Computed values

We ran LDA+SOC on WAs2 (I4/mmm) and found that its density of states within about 0.2 eV of the Fermi energy is 0.589 states/eV per atom and its average Fermi velocity is 5.208 10⁵ m/s.
We ran PBE on Zn3PBi (Pmm2) (+1.6% biaxial strain in the (001) plane) and found that its density of states within about 0.2 eV of the Fermi energy is 0.244 states/eV per atom and its mean in-plane stress σ_∥ (positive = tensile) is 0.881 GPa.
We ran LDA on ZrTi2N3 (P-3m1) and found that its density of states within about 0.2 eV of the Fermi energy is 0.355 states/eV per atom.
When CuGaO2 (R3m) is calculated with revPBE+U, the density of states within about 0.2 eV of the Fermi energy is 0.239 states/eV per atom and the average Fermi velocity is 1.485 10⁵ m/s.
We ran LDA (VWN) on NbNiSi (F-43m) (-2.25% biaxial strain in the (111) plane, other dimensions held) and found that its density of states within about 0.2 eV of the Fermi energy is 0.853 states/eV per atom and its average Fermi velocity is 3.361 10⁵ m/s.
When GaAl2 (I4/mmm) is calculated with PBEsol (remark: doubtful), the density of states within about 0.2 eV of the Fermi energy is 0.338 states/eV per atom.
We ran PBE+D3(BJ) on BaHg2SnO5 (P3m1) (remark: doubtful) and found that its density of states within about 0.2 eV of the Fermi energy is 0.182 states/eV per atom.
We ran PBE on Li2NbOsSe6 (R3) and found that its density of states within about 0.2 eV of the Fermi energy is 0.678 states/eV per atom.